- ordered SnS1.25Se0.75 (R3m), -2.25% uniaxial strain along [1-100]: DFT-PBEsol (remark: doubtful) hole mass (harmonic mean over directions) 0.631 m_e
- WMoSe3Te, two-dimensional structure, -0.75% uniaxial strain in its plane, at right angles to a shortest lattice vector: DFT-PBE hole mass (harmonic mean over directions) 0.579 m_e, energy relative to the unstrained cell 0.664 meV/atom, uniaxial stress, positive in tension -0.772 N/m
- MgO, at 4.5 GPa: PBE+D3 hole mass (harmonic mean over directions) 0.889 m_e
- Li2CaSiO4 (I-42m): SCAN hole mass (harmonic mean over directions) 2.181 m_e
- YBaPI2 (P-6m2), at 6 GPa: DFT-r2SCAN hole mass (harmonic mean over directions) 0.242 m_e
- YScAl2N4 (P4/mmm): DFT-r2SCAN hole mass (harmonic mean over directions) 0.334 m_e
- Si clathrate VIII, at 1 GPa: GLLB-SC hole mass (harmonic mean over directions) 0.431 m_e; vs experiment: Si (Fd-3m) at ambient pressure: hole mass 0.54 m_e
- ScPO4 (I-4): DFT-PBEsol (remark: doubtful) hole mass (harmonic mean over directions) 2.018 m_e
- Sc2GeTiO7 (Cm): DFT-r2SCAN (remark: doubtful) hole mass (harmonic mean over directions) 4.515 m_e
- LiCa2LaTi4O12 (I4/mmm), at 4 GPa: DFT (LDA) (remark: doubtful) hole mass (harmonic mean over directions) 1.998 m_e
- TlPbI3 (Pm-3m), at 4 GPa: PW91 hole mass (harmonic mean over directions) 0.045 m_e
- BaGeO3 (Amm2): DFT-PBEsol hole mass (harmonic mean over directions) 1.488 m_e, shear modulus (Hill average) 31.85 GPa, Young's modulus (Hill average) 83.40 GPa, Poisson's ratio (Hill average) 0.309, longitudinal speed of sound in a polycrystal 4.331 km/s, transverse speed of sound in a polycrystal 2.276 km/s